Calculated properties

## ordered AlP0.4As0.6 (R3m, No. 160), Si dopant on an Al site (site 3 of 5), 1 in every 15 substituted
DFT-PBEsol results
remark: doubtful: it relaxed to a cell whose proportions differ from the given one's by over 8%
energy of substitution: 1.6 eV

## ordered GeSb2Se0.5Te3.5 (P1, No. 1), Sn dopant on a Sb site (site 3 of 4), 1 in every 8 substituted
rVV10 results
energy of substitution: -0.3 eV

## Nb1 Se4 W1 (P-3m1, No. 164), Mo dopant on a W site, 1 in every 6 substituted
DFT (LDA) results
remark: doubtful: it includes the strain energy of another functional's geometry
energy of substitution: -0.5 eV

## ordered Al0.75Ga0.25N (Pm-3m, No. 221), Zn dopant on a Ga site, 1 in every 4 substituted
rSCAN results
remark: doubtful: it includes the strain energy of another functional's geometry
energy of substitution: 1.9 eV

## S1 Se1 W1 (P3m1, No. 156), P dopant on a Se site (site 1 of 4), 1 in every 12 substituted
PET-OMat-S+D3(BJ) (machine-learned potential) results
energy of substitution: 0.8 eV

## As2 Ca3 Hg3 P1 (P3, No. 143), Te dopant on an As site (next to 6 Ca and 3 Hg), 1 in every 6 substituted
MACE-MPA-0 (machine-learned potential) results
energy of substitution: -0.5 eV

## Ba2SrSn3O9 (P-3m1), Cl substituting for O (4-fold site), 1 in 18
DFT (LDA) results
energy of substitution: 3.2 eV

## Mo1 Se1 Te1 (P-6m2, No. 187), Cr dopant on a Mo site (next to 6 Se), 1 in every 8 substituted
rev-vdW-DF2 results
remark: doubtful
energy of substitution: 0.9 eV